aminated monoclinic HfO2(001), with 3.8 bridging NH2 and 3.8 bridging OH per nm², reaction [C6H6N]* + HfCl4 → Cl* + [C6H6N]HfCl3 at a full inhibitor layer of aniline (bound by aniline + NH2* → C6H6N* + NH3; 3.8 per nm²), 1.06 nm² cell / ωB97M-V//r2SCAN+rVV10 (remark: not checked against measurements; the slab has a lower form) / E(separated products) − E(separated reactants): 1.15 eV
amorphous Al2O3 surface bearing 7.2 OH groups per nm², reaction O-H* + AsH3 → O-AsH2* + H2 (with that O pulled off the surface in the product's settled form, so that the unit has no bond to the surface), 1.11 nm² cell / ωB97M-V//r2SCAN+rVV10 (remark: not checked against measurements; a product has no bond to the surface, and might desorb; includes a surface proton's move; one patch of a glass that a learned potential made; the slab has a lower form) / reaction energy before product desorption, relative to the separated reactants: 0.38 eV / E(separated products) − E(separated reactants): 0.50 eV / reaction energy from the separated reactants to the separated products, with the surface annealed: 0.24 eV / energy required to desorb the gaseous product: 0.13 eV
clean (0001) surface of cobalt, reaction C4H7O* + H2O → butanal + OH* at a full inhibitor layer of butanal (bound by butanal → C4H7O* + ½ H2; 6.1 per nm²), 1.47 nm² cell / optB88-vdW//r2SCAN+rVV10 (remark: r2SCAN+rVV10 missed its lab check on layers' densities and losses) / reaction energy before product desorption, relative to the separated reactants: 0.84 eV / reaction energy from the separated reactants to the separated products, with the surface annealed: 0.57 eV
(0001)-oriented β-Si3N4 surface exposing 6.0 Si-H sites/nm² and 6.0 NH sites/nm², reaction Si-H* + Ru(dmbd)(CO)3 → Si-Ru(CO)3(dmbd·H)* (Ru(dmbd)(CO)3 = tricarbonyl(2,3-dimethylbutadiene)ruthenium), 1.50 nm² cell / r2SCAN+rVV10 (remark: not checked against measurements) / reaction energy before product desorption, relative to the separated reactants: 0.61 eV
bare TaN(100) (cubic, distorted), reaction Hf(NMe2)4 → Hf(NMe2)3* + NMe2* (Hf(NMe2)4 = tetrakis(dimethylamido)hafnium), 1.54 nm² cell / rev-vdW-DF2//r2SCAN+rVV10 (remark: not checked against measurements; a structure isn't fully relaxed; its electronic state is in doubt; the ideal slab's distortion is peculiar to this cell) / reaction energy before product desorption, relative to the separated reactants: -3.52 eV
amorphous MoO3 with 4.1 OH per nm² (a model of molybdenum's native oxide), carrying the product of O-H* + MoCl5 → O-MoCl4* + HCl (with that O pulled off the surface), reaction MoOCl4* + H2 → MoHOCl3* + HCl, 1.46 nm² cell / r2SCAN+rVV10 (remark: not checked against measurements; one patch of a glass that a learned potential made; the precursor's own reaction is doubtful) / E(separated products) − E(separated reactants): 0.82 eV
clean (111) surface of copper, reaction Ru(chd)(CO)3 → Ru(CO)3* + chd* (Ru(chd)(CO)3 = tricarbonyl(1,3-cyclohexadiene)ruthenium) at a full inhibitor layer of 3-hexyne (bound by hexyne → C6H9* + ½ H2; 2.7 per nm²), less one molecule per cell,, 1.48 nm² cell / rev-vdW-DF2//r2SCAN+rVV10 (remark: not checked against measurements; the inhibitors move aside, over an unknown barrier) / reaction energy before product desorption, relative to the separated reactants: -0.65 eV
clean (100)-oriented TiN surface, reaction [C3H4F3S]* + MoO2Cl2 → Cl* + [C3H4F3S]MoO2Cl at a full inhibitor layer of CF3C2H4SH (bound by CF3C2H4SH → C3H4SF3* + ½ H2; 5.6 per nm²), less one molecule per cell,, 1.78 nm² cell / optB88-vdW//r2SCAN+rVV10 (remark: not checked against measurements) / reaction energy before product desorption, relative to the separated reactants: -0.35 eV
α-cristobalite SiO2(101) with 4.9 OCH3 per nm², reaction OMe* + HfCl4 → Cl* + HfCl3(OMe), 1.63 nm² cell / optB88-vdW//r2SCAN+rVV10 (remark: not checked against measurements) / reaction energy before product desorption, relative to the separated reactants: 0.02 eV / E(separated products) − E(separated reactants): 0.37 eV / energy required to desorb the gaseous product: 0.35 eV
(0001) facet of wurtzite-type ZnO bearing 5.6 bridging hydroxyl (OH) groups per square nanometer, reaction MoF6 → MoF5* + F*, 1.08 nm² cell / optB88-vdW//r2SCAN+rVV10 (remark: not checked against measurements; other bonds change too; the polar slab has an unscreened field) / reaction energy before product desorption, relative to the separated reactants: -3.21 eV
clean (0001) surface of ruthenium, reaction CoCp2 → C10H9Co* + H* (by C-H scission; CoCp2 = bis(cyclopentadienyl)cobalt) at a full inhibitor layer of (dimethylamino)trimethylsilane (bound by SiMe3(NMe2) → SiC5H14N* + ½ H2; 1.9 per nm²), less one molecule per cell,, 1.57 nm² cell / rev-vdW-DF2//r2SCAN+rVV10 (remark: not checked against measurements) / reaction energy before product desorption, relative to the separated reactants: -1.87 eV
Si(100)-(2×1), with one OH and one H on each dimer, and every OH on the same side of the row, reaction O-H* + HfCp(NMe2)3 → O-Hf(NMe2)3* + CpH (HfCp(NMe2)3 = (cyclopentadienyl)tris(dimethylamido)hafnium), 1.18 nm² cell / optB88-vdW//r2SCAN+rVV10 (remark: not checked against measurements) / reaction energy before product desorption, relative to the separated reactants: -0.96 eV / E(separated products) − E(separated reactants): -0.92 eV / reaction energy from the separated reactants to the separated products, with the surface annealed: -1.01 eV / energy required to desorb the gaseous product: 0.05 eV